First-principles data

compound, symmetry, case, method, remark, result
Pd5Ag7 (100), #12, t_film = 6.4 Å, WC, doubtful, electronic density of states near the Fermi level (within about 0.2 eV) 0.475 states/eV per atom
Cu3Au-type MnNi3 (311), -, t_film = 5.3 Å, r²SCAN, -, electronic density of states near the Fermi level (within about 0.2 eV) 0.678 states/eV per atom; spin polarisation in the vicinity of the Fermi level -55.09 %; highest spin moment of any atom 4.088 μ_B